First-principles data

TASK run on interstitial H near the interface of GeO2 on Ge(111), 5.8 Å into the amorphous GeO2 from interface 1, bonded to 1 O at charge +1, bonded to 1 O at charge -1 (remark: one site in one model; a metastable level in HSE06; includes a wider rearrangement of the stack; the H stays a proton, with its electrons on the stack's own atoms; its depth differs with its charge; the same calculation in HSE06 missed its lab check) finished: transition level above valence band of Ge (+1/0) = 0.60 eV